Calculated properties

crystal	space group	system	theory	remark	result
MgC2	P42/mnm	+1.5% biaxial strain in the (110) plane, other dimensions held	DFT-HSE06	-	nearest-neighbor distance averaged over all atoms 1.555 angstrom; smallest first-neighbour distance of carbon 1.245 angstrom; first-shell C bond distance (max.) 1.248 angstrom
calcium osmium iron oxide (CaOsFeO$_{6}$)	No. 162	lattice parameters set to BaOsFeO$_{6}$ values	DFT-PBEsol	-	nearest-neighbor distance averaged over all atoms 1.955 angstrom; average nearest-neighbor distance at the 6-coordinate Ca site 2.665 angstrom
silver indium fluoride (Ag$_{2}$InF$_{5}$)	No. 63	+1% equibiaxial strain in (010), other strain components zero	DFT-r2SCAN	-	nearest-neighbor distance averaged over all atoms 2.140 angstrom; smallest first-neighbour distance of fluorine 2.046 angstrom; first-shell F bond distance (max.) 2.430 angstrom
Bi$_{2}$Pb$_{5}$OSe	No. 123	lattice parameters set to Ba$_{5}$Bi$_{2}$OSe values	DFT-r2SCAN	-	nearest-neighbor distance averaged over all atoms 3.094 angstrom; d$_{avg}$ (Pb site to first-shell neighbours) 3.242 angstrom
KUCuS3	Cmcm	+1.5% uniaxial strain along [001], other dimensions held	DFT-PBEsol	-	nearest-neighbor distance averaged over all atoms 2.509 angstrom; smallest first-neighbour distance of copper 2.284 angstrom; first-shell Cu bond distance (max.) 2.337 angstrom
ZnO	Pm-3m	-	DFT-r2SCAN	doubtful	nearest-neighbor distance averaged over all atoms 2.296 angstrom
Ga5As2Sb3	R3m	+1.5% biaxial strain in the (0001) plane, other dimensions held	DFT-r2SCAN	-	nearest-neighbor distance averaged over all atoms 2.557 angstrom; smallest first-neighbour distance of antimony 2.635 angstrom; first-shell Sb bond distance (max.) 2.672 angstrom
intermetallic TiCo$_{2}$Sn	No. 123	+1% equibiaxial strain in (001), other strain components zero	DFT-r2SCAN	-	nearest-neighbor distance averaged over all atoms 2.634 angstrom; smallest first-neighbour distance of titanium 2.602 angstrom; first-shell Ti bond distance (max.) 2.602 angstrom
MnGe$_{4}$S$_{5}$	No. 79	lattice parameters set to MnGe$_{4}$Se$_{5}$ values	DFT-PBEsol	-	nearest-neighbor distance averaged over all atoms 2.465 angstrom; average nearest-neighbor distance at the 6-coordinate S site 2.776 angstrom
magnesium lanthanum tantalum oxide (Mg$_{2}$LaTaO$_{6}$)	No. 148	uniaxial ε_[11$\bar{2}$0] = +3%, ε$_{⊥}$ = 0	DFT-HSE06	-	nearest-neighbor distance averaged over all atoms 2.050 angstrom; smallest first-neighbour distance of tantalum 2.001 angstrom; first-shell Ta bond distance (max.) 2.009 angstrom
hafnium tin selenide (HfSn$_{4}$Se$_{10}$)	No. 164	+1% equibiaxial strain in (0001), other strain components zero	r2SCAN+D3(BJ)	-	nearest-neighbor distance averaged over all atoms 2.712 angstrom; smallest first-neighbour distance of hafnium 2.686 angstrom; first-shell Hf bond distance (max.) 2.686 angstrom
intermetallic VNi	No. 123	uniaxial ε_[001] = +1%, ε$_{⊥}$ = 0	DFT-r2SCAN	-	nearest-neighbor distance averaged over all atoms 2.502 angstrom; smallest first-neighbour distance of nickel 2.502 angstrom; first-shell Ni bond distance (max.) 2.577 angstrom
hafnium tin platinum sulfide (HfSnPt$_{2}$S$_{8}$)	No. 10	lattice parameters set to HfSnPt$_{2}$Se$_{8}$ values	r2SCAN+rVV10	-	nearest-neighbor distance averaged over all atoms 2.463 angstrom; average nearest-neighbor distance at the 3-coordinate S site 2.519 angstrom
hafnium titanium molybdenum nitride (HfTiMo$_{2}$N$_{2}$)	No. 6	sheared by +2.25% between the [001] and [010] axes	DFT-r2SCAN	-	nearest-neighbor distance averaged over all atoms 2.103 angstrom; smallest first-neighbour distance of nitrogen 2.083 angstrom; first-shell N bond distance (max.) 2.213 angstrom
SbGa$_{3}$N$_{2}$P$_{2}$	No. 156	lattice parameters set to SbAl$_{3}$N$_{2}$P$_{2}$ values	DFT-r2SCAN	-	nearest-neighbor distance averaged over all atoms 2.058 angstrom; d$_{avg}$ (Ga site to first-shell neighbours) 1.960 angstrom
intermetallic Au$_{8}$Zn$_{2}$Al	No. 12	-3% equibiaxial strain in (100), other strain components zero	DFT-r2SCAN	-	nearest-neighbor distance averaged over all atoms 2.635 angstrom; smallest first-neighbour distance of aluminum 2.670 angstrom; first-shell Al bond distance (max.) 3.099 angstrom